otherwise clean GaAs(110) at ε∥ = −1.5%, reaction CH3* + H* → CH4(g) (recombinative desorption) at two bonded surface atoms (Ga-CH3 and As-H), 1.31 nm² cell; r2SCAN+rVV10; Bader charge of the reacting As atom at the transition state: -0.56 e; Bader charge of the reacting Ga atom at the transition state: 0.87 e; Bader charge of the reacting H atom at the transition state: 0.00 e; Bader charge of the reacting C atom at the transition state: -0.40 e